First-principles data

At the r²SCAN+rVV10 level, the band of the O-H stretch of hydrogen-bonded OH bonded to Si (2 modes per cell) at the reacting site before the step Hf-O-H* + SiH(NMe2)3 → Hf-O-SiH(NMe2)2* + HNMe2 (earlier: HfCl4 binds at O-H and loses Cl as HCl, then H2O replaces the grafted group's Cl with OH, releasing HCl (three times)) on α-cristobalite SiO₂(101) slab bearing 4.9 single silanols (≡Si-OH) per square nanometer of surface (1.6 nm² cell) (remark: such values missed their lab check in r2SCAN+rVV10) shows an intensity-weighted average harmonic wavenumber of 3338 cm⁻¹ and a vibrational wavenumber in the harmonic approximation with hydrogen exchanged for deuterium of 2438 cm⁻¹.